Co8AlTi3TcSi16O51 (P1) by r2SCAN+U+rVV10 (remark: the magnetic order is undecided) => maximum local magnetic moment 2.57 μB, volume magnetization μ0M 0.18 T, lowest energy among non-FM spin configurations, referenced to FM -9 meV per magnetic atom
LaBi6RuO8(NO3)8 (Cm) by r2SCAN+rVV10 => maximum local magnetic moment 3.16 μB, volume magnetization μ0M 0.00 T, lowest energy among non-FM spin configurations, referenced to FM -1 meV per magnetic atom
Fe9B2As4 (I-42m) by r²SCAN => maximum local magnetic moment 2.45 μB, volume magnetization μ0M 1.10 T, absolute value of the spin polarization at EF 23 %, lowest energy among non-FM spin configurations, referenced to FM -10 meV per magnetic atom
Bi5Ga2O12 (C2/m) by r²SCAN (remark: the magnetic order is undecided) => maximum local magnetic moment 0.09 μB, volume magnetization μ0M 0.04 T, absolute value of the spin polarization at EF 70 %, lowest energy among non-FM spin configurations, referenced to FM 1 meV per magnetic atom
Sc4TaC4 (C2/m) by r²SCAN (remark: the magnetic order is undecided) => maximum local magnetic moment 0.06 μB, volume magnetization μ0M 0.10 T, absolute value of the spin polarization at EF 21 %
VFePt2 (P4/mmm) by r²SCAN => maximum local magnetic moment 3.27 μB, volume magnetization μ0M 0.00 T, absolute value of the spin polarization at EF 0.00 %, lowest energy among non-FM spin configurations, referenced to FM -21 meV per magnetic atom
BaSr2Sc6Zr6Sb6S3 (Pmmn) by r²SCAN (remark: the magnetic order is undecided) => maximum local magnetic moment 0.20 μB, volume magnetization μ0M 0.00 T, absolute value of the spin polarization at EF 0.00 %, lowest energy among non-FM spin configurations, referenced to FM 0.0 meV per magnetic atom
Tl3Ni2F7 (Cmmm) by r2SCAN+U+rVV10 => maximum local magnetic moment 1.73 μB, volume magnetization μ0M 0.00 T, lowest energy among non-FM spin configurations, referenced to FM -55 meV per magnetic atom